Task: estimate the TASK result for interstitial-type H defect near the boundary of non-crystalline Al2O3 on non-crystalline SiO2 (host a-SiO2, depth from interface 1: 5.1 Å, bonded neighbors: 1 O at q = +1, 1 Si at q = -1) (remark: one site in one model; its depth differs with its charge; the same calculation in HSE06 missed its lab check).
Answer: ε(+1/-1) − E_VBM, a-Al2O3 2.65 eV

Task: estimate the HSE06 on r2SCAN geometries result for an O atom (bonded to 2 In, 1 Ga and 1 Zn; 3.87 Å from the defect) at an O vacancy holding one H (charge +1; as H on metal; the missing O was bonded to 3 In and 1 Ga; nearest metals Ga at 1.9 Å, In at 2.2 Å, In at 2.4 Å, In at 2.5 Å and Ga at 3.4 Å) in a-In–Ga–Zn–O with cation ratio In:Ga:Zn = 2:1:2 (remark: such values missed their lab check; a learned potential made the glass).
Answer: ¹⁷O QCC (C_Q) 0.88 MHz

Task: estimate the ωB97M-V//ωB97X-D3(BJ) result for the gas-phase dissociative ionization e⁻ + AlCpH → AlH + Cp⁺ + 2 e⁻ (remark: not checked against measurements).
Answer: thermodynamic threshold (T = 0 K) 10.34 eV

Q: What does RPBE + transition-state theory with a kT/h prefactor give for a Si dangling bond with two Ge back bonds and one O back bond near the interface between a HfO2/SiO2 stack and Si0.75Ge0.25(001) strained to the Si lattice constant (0.4 Å into the Si0.75Ge0.25 from interface 4, the lower (001) face of Si0.75Ge0.25 against SiO2, total charge 0, reaction: Si-H → H in one of that atom's back bonds) (remark: one path at one site in one model; the same calculation in HSE06 missed its lab check)?
A: The log10(kf/s⁻¹) with zero-point energy correction at 125 °C is -7.5 and the log10(kf/s⁻¹) with zero-point energy correction at 400 °C is 1.1.

Q: What does ωB97M-V/SMD//B3LYP-D4 give for H2O2-mediated oxidation of the silicon model compound Si(SiH3)F2–H at the Si–H bond in aqueous solution (stepwise oxidation mechanism, 3 additional explicit waters, etchant concentration 1 mol/L) (remark: this method missed its lab check; probably too high, as this functional overestimates saddles with a long O-O bond)?
A: The electronic energy of the second transition state relative to the separated reactants (H-O forms, Si-H breaks, O-O breaks and H transfer) is 46.2 kJ/mol.

Task: estimate the HSE06 on r2SCAN+rVV10 geometries result for La substituting for Hf paired with an O vacancy at the 180° domain wall on (100) in polar orthorhombic (Pca2₁) Hf0.5Zr0.5O2 (with the tetragonal pattern reversed and the polar layers in register, cations ordered in planes that alternate along c, charge +1, defect at (0, 0, 0) and (0.25, -0.25, -0.25) of the non-polar parent's cell, 3-fold O site, one defect per 51 Å² of wall, wall moving with oxygen crossing the cation plane) (remark: not checked against measurements).
Answer: clean-wall barrier for an equal wall area 0.106 eV

Q: What does LAK on r2SCAN geometries give for a Zn atom (neighbours O at 1.90, 1.92 and 1.92 Å; nearest metal In at 2.73 Å; 1.96 Å from the defect) at an O vacancy (charge +1; the missing O was bonded to 2 In and 2 Zn; nearest metals Zn at 2.0 Å, In at 2.0 Å, In at 2.1 Å, Zn at 2.2 Å and Zn at 3.1 Å) in a-In–Ga–Zn–O with cation ratio In:Ga:Zn = 5:1:6 (remark: a learned potential made the glass; it may ionize in a larger cell; this form is never the stable one in HSE06)?
A: The spin-up minus spin-down s-electron count in the atomic PAW sphere is 0.038 electrons, the p contribution to the atom's net spin in its projector augmented-wave (PAW) sphere is 0.053 electrons and the d spin density integrated over the atom's PAW sphere is 0.008 electrons.

Q: What does RPBE//rev-vdW-DF2 give for SiF2I* → SiFI* + F* on the Si-terminated C54-TiSi2(111) surface?
A: The activation energy from the adsorbed reactant is 0.50 eV.